DFT results

Compound; System; Functional; Remark; ΔE_seg from a bulk Ir interstitial site (negative = attractive) [eV]
sigma-5 (210)[001] symmetric tilt grain boundary in fcc Ir with H impurity; solute in its most stable interstitial site, area per solute 0.83 nm²; r2SCAN meta-GGA; this method missed its lab check; -0.90